HSE06 run on (100)-oriented ordered Na0.8Li0.2I surface (Immm, no. 71), film thickness 6.7 Å finished: average nearest-neighbor distance ⟨dNN⟩ = 3.081 Å, distance between the top and bottom atomic planes of the slab = 4.628 Å, separation of the closest pair of atoms = 2.763 Å
r2SCAN run on CoNiGe (P-62m), (10-10) surface, 17.1 Å film finished: average nearest-neighbor distance ⟨dNN⟩ = 2.384 Å, distance between the top and bottom atomic planes of the slab = 15.53 Å, separation of the closest pair of atoms = 2.337 Å
HSE06 run on Sr2CuO2Br (R-3m), (11-20) surface, 4.0 Å film finished: average nearest-neighbor distance ⟨dNN⟩ = 2.174 Å, distance between the top and bottom atomic planes of the slab = 2.403 Å, separation of the closest pair of atoms = 1.793 Å
r2SCAN run on (110)-oriented ScPtAgZn surface (F-43m, no. 216), film thickness 11.3 Å finished: average nearest-neighbor distance ⟨dNN⟩ = 2.641 Å, distance between the top and bottom atomic planes of the slab = 10.66 Å, separation of the closest pair of atoms = 2.559 Å
r2SCAN run on (001)-oriented Co2Pt2Ni3 surface (I4/mmm, no. 139), film thickness 12.2 Å finished: average nearest-neighbor distance ⟨dNN⟩ = 2.482 Å, distance between the top and bottom atomic planes of the slab = 9.937 Å, separation of the closest pair of atoms = 2.422 Å
PBEsol run on Fe (elemental iron) (Fm-3m, no. 225), (001) surface plane, film thickness 10.2 Å finished: average nearest-neighbor distance ⟨dNN⟩ = 2.399 Å, distance between the top and bottom atomic planes of the slab = 9.122 Å, separation of the closest pair of atoms = 2.353 Å
PBEsol run on Mg3Si2, (100) film, ≈8 Å thick, Mg → In substitution at the outermost Mg sites finished: average nearest-neighbor distance ⟨dNN⟩ = 2.598 Å, separation of the outermost nuclei along the surface normal = 6.995 Å, nearest-neighbour distance from a substitution site to the rest of the slab = 2.761 Å
r2SCAN run on (11-20)-oriented Nb4InC2P surface (P-6m2, no. 187), film thickness 8.0 Å finished: average nearest-neighbor distance ⟨dNN⟩ = 2.283 Å, distance between the top and bottom atomic planes of the slab = 7.075 Å, separation of the closest pair of atoms = 2.048 Å